Compound  Symmetry  System  Theory  Remark  Result
weberite calcium pyroantimonate  -  -  r²SCAN  -  Sb 5s PDOS per atom integrated over occupied states 0.7; occupied Sb 5s band center relative to the valence band maximum -8.06 eV; Sb 5p PDOS per atom integrated over occupied states 1.1; occupied Sb 5p band center relative to the valence band maximum -4.66 eV; O 2p PDOS per atom integrated over occupied states 5.2; occupied O 2p band center relative to the valence band maximum -2.19 eV
monoclinic K3CuP2S7  P2_1/c  -  r2SCAN+rVV10  -  CBM effective mass 1.90 m_e
orthorhombic CuAg14Au  Amm2  -  r²SCAN  -  maximum ρλ over the transport axes 10.7 ×10⁻¹⁶ Ω m²
hexagonal Y3IrPd2Al3  P-62m  Ir-193 Mossbauer data  r²SCAN  -  Ir isomer shift relative to Ir metal 1.20 mm/s
tetragonal TiTaMnRh  P4mm  -  r²SCAN  -  Ti 3d PDOS per atom integrated over occupied states 2.8; occupied Ti 3d band centre relative to E_F -2.63 eV; Ta 5d PDOS per atom integrated over occupied states 3.9; occupied Ta 5d band centre relative to E_F -3.31 eV; Mn 3d PDOS per atom integrated over occupied states 6.0; occupied Mn 3d band centre relative to E_F -2.17 eV
rock-salt TaC  Fm-3m  -  r²SCAN  -  Ta 5d PDOS per atom integrated over occupied states 3.7; C 2p PDOS per atom integrated over occupied states 3.4; occupied C 2p band centre relative to E_F -5.06 eV
LuNiBC  P4/nmm  -  r²SCAN  metallic, and in good metals electrons carry most of the heat  Pugh's ratio B/G 1.69; v_l 5.83 km/s; S-wave velocity V_S 3.35 km/s; average elastic wave velocity v_m 3.73 km/s; Debye temperature 493 K; minimum lattice contribution to the thermal conductivity 1.4 W/(m·K)
monoclinic Cs2KLaCl6  P2_1/c  -  r2SCAN+rVV10  -  valence-band separation E_v1 − E_v2 0.00 eV
monoclinic NaLiFeCl5  C2/c  -  r2SCAN+U+rVV10  -  DOS effective mass m_d* of the conduction band 24 m_e; effective density of states for electrons at T = 300 K 2.9e+21 per cm³; energy separation to the next conduction band of the same spin 0.00 eV; hole effective mass 4.4 m_e; m*_DOS,h 5.0 m_e; hole effective density of states (Nv) at 300 K 2.8e+20 per cm³
AuGaSn  P-1  -  r²SCAN  -  reflectance at 450 nm 70 %; reflectance at 550 nm 70 %; reflectance at 633 nm 70 %; reflectance at 650 nm 70 %
Ba2Zn3AlGe4  P-4m2  -  r²SCAN  -  Re(ε) at 633 nm 9.3; dielectric loss factor ε″ at 633 nm wavelength 21
trigonal SrLaZn2Si2  P-3m1  -  r²SCAN  -  ΔH_f -0.62 eV/atom